Formula	Space group	Case	Method	Remark	Isotropic ⁷³Ge hyperfine coupling a [MHz]	Axial ⁷³Ge hyperfine coupling b (A∥ = a + 2b) [MHz]
diamond-cubic Ge	Fd-3m	Fe on Ge's site, at the measured lattice, charge -2, spin 2, about D2d symmetry, nucleus: Ge with 4 Ge at 2.45 Å, 7.99 Å from the atom with the most spin, mean of 8 alike	PBEsol on HSE06 geometries	another electronic state than HSE06's; the isotropic part lacks core polarization	-1.44	-0.08
rutile germanium dioxide	-	Si–As complex (Si$_{Ge}$–As$_{Ge}$), charge 0, spin 1/2, about C2v symmetry, nucleus: Ge with 6 O at 1.87 to 1.92 Å, 2.93 Å from the atom with the most spin	r²SCAN on HSE06 geometries	this charge is never the stable one; the isotropic part lacks core polarization	-29.0	0.04